Compound & Space group & Case & Functional & Surface energy per unit area [J/m^2] \\
\hline
Cs2Rb2PdTe2Cl2 (110) surface & Pbam & - & r2SCAN+rVV10 & 0.33 \\
YSnGe & Cmcm & (041) surface & r2SCAN meta-GGA & 0.78 \\
Cu2HgSnSeS3 & Cm & (110) surface & r2SCAN meta-GGA & 0.40 \\
Nb2SiSe2 (0001) surface & P6_3/mmc & - & r2SCAN meta-GGA & 0.06 \\